Calculated properties

An ordered monolayer of the phosphonic acid C4H11O3P (R-PO(OH)2 → RPO3* + H2, R = butyl) on pristine Cu(111) (surface density 4.55 molecules per nm², 1 in each cell) was studied in rev-vdW-DF2 (remark: this kind of calculation missed its lab check; such changes were mostly too negative), where its work function change upon coating equals -1.17 eV.
An ordered monolayer of the thiol C8H18S (R-SH → RS* + ½ H2, R = octyl) on bare W(110) (4.72 molecules per nm², 1 per cell) was studied in BEEF-vdW on rev-vdW-DF2 geometries (remark: this kind of calculation missed its lab check; such changes were mostly too negative), where its work function change upon coating equals -1.96 eV.
Within BEEF-vdW on rev-vdW-DF2 geometries, an ordered monolayer of the carboxylic acid C5H10O2 (R-COOH → RCOO* + H*, R = butyl, H* on a surface anion) on bare monoclinic HfO2(-111) (4.58 molecules per nm², 2 per cell) (remark: this kind of calculation missed its lab check; such changes were mostly too negative) is found to have a ΔWF upon coating (vacuum-level offset, band bending not included) of -1.43 eV.
Within BEEF-vdW on rev-vdW-DF2 geometries, an ordered monolayer of C6H6O (R-OH → RO* + H*, R = phenyl, H* on a surface anion) on Al₂O₃(0001) (α phase, clean surface) (surface density 5.11 molecules per nm², 2 in each cell) (remark: this kind of calculation missed its lab check; such changes were mostly too negative) is found to have a ΔWF upon coating (vacuum-level offset, band bending not included) of 1.63 eV.
An ordered monolayer of the alkyne C20H38 (R-C≡CH → RCC* + ½ H2, R = octadecyl) on bare Ru(0001) (4.54 molecules per nm², 2 per cell) was studied in optB88-vdW on rev-vdW-DF2 geometries (remark: this kind of calculation missed its lab check; such changes were mostly too negative; noisy by about 0.05 eV), where its work function change upon coating equals -1.33 eV.
An ordered monolayer of the alcohol C8H18O (R-OH → RO* + H*, R = octyl, H* on a surface anion) on clean TiO₂ anatase (101) (surface density 5.17 molecules per nm², 2 in each cell) was studied in rev-vdW-DF2 (remark: this kind of calculation missed its lab check; such changes were mostly too negative; protons moved, so the layer isn't quite the equation's product), where its ΔWF upon coating (vacuum-level offset, band bending not included) equals -1.78 eV.
An ordered monolayer of the aminosilane C16H21NSi (O-H* + R-SiMe2(NMe2) → O-SiMe2R* + HNMe2, R = biphenyl-4-yl) on α-quartz SiO₂(0001) surface with a geminal silanol density of 9.7 nm⁻² (surface density 1.95 molecules per nm², 2 in each cell) was studied in r2SCAN+rVV10 on rev-vdW-DF2 geometries (remark: this kind of calculation missed its lab check; such changes were mostly too negative), where its ΔWF upon coating (vacuum-level offset, band bending not included) equals -0.79 eV.
An ordered monolayer of the carboxylic acid C7H5F9O2 (R-COOH → RCOO* + H*, R = 1H,1H,2H,2H-perfluorohexyl, H* on a surface anion) on clean Cu₂O(111) (surface density 3.23 molecules per nm², 1 in each cell) was studied in rev-vdW-DF2 (remark: this kind of calculation missed its lab check; such changes were mostly too negative; a non-stoichiometric surface may be more stable; protons moved, so the layer isn't quite the equation's product; includes a rearrangement of the surface), where its ΔWF upon coating (vacuum-level offset, band bending not included) equals 0.24 eV.
An ordered monolayer of the alkyne C14H26 (R-C≡CH → RCC* + ½ H2, R = dodecyl) on pristine Mo(110) (surface density 3.58 molecules per nm², 1 in each cell) was studied in BEEF-vdW on rev-vdW-DF2 geometries (remark: this kind of calculation missed its lab check; such changes were mostly too negative), where its work function change upon coating equals -0.72 eV.